DFT results

crystal & space group & theory & calculated blueshift of the absorption onset from the bandgap [eV] & E_onset (direct absorption, α = 10/μm) [eV] & direct-transition absorption coefficient α(589 nm) [per μm] & ideal solar conversion efficiency of a 0.5 micron thick PV cell without phonon-assisted absorption [%] \\
\hline
YH2Br & R-3m & r²SCAN+rVV10 shifted to the HSE06 gap & 0.30 & 2.74 & 0.00 & 7.6 \\
Ba10MgMn6O24F2 & P1, #1 & r²SCAN+U shifted to the HSE06 gap & 0.34 & 3.71 & 0.00 & 4.1 \\
Cd4Te3Se & R3m & r²SCAN+rVV10 shifted to the HSE06 gap & 0.09 & 2.74 & 4.1 & 29.7 \\
Cs2Cu2CrS4 & P4_2/mcm, #132 & r²SCAN shifted to the HSE06 gap & 0.48 & 1.93 & 13 & 18.1 \\
Cs2Pa3IrO12 & C2/m, #12 & r²SCAN shifted to the HSE06 gap & 0.03 & 2.58 & 7.8 & 27.7 \\
K2NaIBr6 & P-1, #2 & r²SCAN+rVV10 shifted to the HSE06 gap & 0.10 & 2.48 & 0.00 & 12.5 \\
Ba3Sn2P4 & C2/c, #15 & r²SCAN+rVV10 shifted to the HSE06 gap & 0.02 & 1.60 & 23 & 11.4 \\
Li5MnCl8 & Cmmm, #65 & r²SCAN+U shifted to the HSE06 gap & 0.69 & 2.82 & 0.0071 & 6.8 \\